First-principles data

Calculations on an O vacancy near the interface of orthorhombic Hf0.5Zr0.5O2(100) on amorphous Al2O3 (4.6 Å into the orthorhombic Hf0.5Zr0.5O2 from interface 2, at a site bonded to 1 Hf + 2 Zr) with HSE06 (remark: one site in one model; a metastable level; this method missed its lab check) yield a transition level above valence band of orthorhombic Hf0.5Zr0.5O2 (0/-1) of 5.21 eV, a transition level below conduction band of orthorhombic Hf0.5Zr0.5O2 (0/-1) of 0.36 eV, a transition level above valence band of amorphous Al2O3 (0/-1) of 4.64 eV, a transition level below conduction band of amorphous Al2O3 (0/-1) of 0.80 eV, a transition level above valence band of orthorhombic Hf0.5Zr0.5O2 (-1/-2) of 5.06 eV and a transition level below conduction band of orthorhombic Hf0.5Zr0.5O2 (-1/-2) of 0.50 eV. With HISS, we obtain for substitutional Hf on the Si site near the interface of orthorhombic Hf₀.₅Zr₀.₅O₂(100) on amorphous SiO₂ (2.1 Å into the amorphous SiO2 from interface 2, at a site bonded to 4 O) (remark: one site in one model; a metastable level in HSE06; includes a wider rearrangement of the stack; involves a charge at which the stack's own anions bond to each other; not converged with the cell's size; its depth differs with its charge; the same calculation in HSE06 missed its lab check) a transition level above valence band of orthorhombic Hf0.5Zr0.5O2 (+4/+3) of 2.22 eV, a transition level above valence band of orthorhombic Hf0.5Zr0.5O2 (+3/+2) of 1.74 eV and a transition level above valence band of orthorhombic Hf0.5Zr0.5O2 (+2/+1) of 2.26 eV.